Calculated properties

crystal, space group, system, functional, remark, result
Au2Ti, "I4/mmm, no. 139", "Mg dopant on an Au site, 10% Mg-doped", DFT (PBEsol), -, "near-Fermi-level density of states (DOS, window half-width ≈ 0.4 eV) 0.827 states/eV per atom; electron spin polarization in an energy window around EF 27.68 %; cell spin magnetic moment 2.564 μB; largest local spin magnetic moment μ_spin 0.585 μB"
NiCo2Te4, I41/amd, "neutral Co vacancy, 28-atom cell", DFT-LDA, -, "near-Fermi-level density of states (DOS, window half-width ≈ 0.4 eV) 0.565 states/eV per atom"
Al12V, "Im-3, no. 204", "Hg dopant on an Al site, 1 in every 24 substituted", AM05, -, "near-Fermi-level density of states (DOS, window half-width ≈ 0.4 eV) 0.547 states/eV per atom"
Sc3MgO, "Pm-3m, no. 221", "neutral antisite Mg on the Sc sublattice, periodic cell with 40 atoms", DFT (PBEsol), -, "near-Fermi-level density of states (DOS, window half-width ≈ 0.4 eV) 0.733 states/eV per atom"
Nb3SnS8, Cm, -, DFT-LDA, "doubtful: the average over energy may be far from the value at the Fermi level itself, and can even change the other way", "near-Fermi-level density of states (DOS, window half-width ≈ 0.4 eV) 0.616 states/eV per atom"
Ga2IrTi5, "I4/mmm, no. 139", "neutral Ga vacancy, periodic cell with 32 atoms", MGGAC, -, "near-Fermi-level density of states (DOS, window half-width ≈ 0.4 eV) 0.806 states/eV per atom"
SnTe2, P-3m1, "neutral Te-on-Sn antisite, 27-atom cell", MS2, -, "near-Fermi-level density of states (DOS, window half-width ≈ 0.4 eV) 0.521 states/eV per atom"
Ga2ZnCoSc4, "R-3m, no. 166", -, r²SCAN+rVV10, -, "near-Fermi-level density of states (DOS, window half-width ≈ 0.4 eV) 0.445 states/eV per atom; electron spin polarization in an energy window around EF 1.65 %; largest local spin magnetic moment μ_spin 1.664 μB"
Ge5Se5S, Cm, -, HSE06 hybrid DFT, -, "near-Fermi-level density of states (DOS, window half-width ≈ 0.4 eV) 0.323 states/eV per atom"
Hf2CoAl8, P4/mmm, "Zr substituting for Hf, 1 in 8", HSE06 hybrid DFT, -, "near-Fermi-level density of states (DOS, window half-width ≈ 0.4 eV) 0.303 states/eV per atom"
CoFe3Mn, "I4mm, no. 107", "neutral Fe vacancy (next to 4 Co and 4 Fe), periodic cell with 25 atoms", DFT (PBEsol), -, "near-Fermi-level density of states (DOS, window half-width ≈ 0.4 eV) 1.039 states/eV per atom; electron spin polarization in an energy window around EF 16.41 %; cell spin magnetic moment 44.97 μB; largest local spin magnetic moment μ_spin 2.563 μB"
Cu9Pd2Rh, "P4/mmm, no. 123", -, r²SCAN+D3(BJ)-ATM, -, "near-Fermi-level density of states (DOS, window half-width ≈ 0.4 eV) 0.545 states/eV per atom"